formula & system & method & remark & electronic energy of the seventh transition state relative to the separated reactants (Si-O breaks) [kJ/mol] & electronic energy of the seventh intermediate relative to the separated reactants (adduct) [kJ/mol] & electronic energy of the eighth transition state relative to the separated reactants (Sn-O forms, Si-Sn breaks and O-O breaks) [kJ/mol] & electronic energy of the exit-channel complex relative to the separated-reactant asymptote [kJ mol⁻¹] \\
\hline
the aqueous oxidation of the Si-Sn bond of SiF3-SnH3 (a cluster model of SiGeSn) by HO2⁻ & 3 further explicit waters, etchant at 1 mol/L, multistep oxidation & ωB97M-V/SMD//B3LYP-D4 & this method missed its lab check & -101.2 & -122.0 & -73.4 & -593.7 \\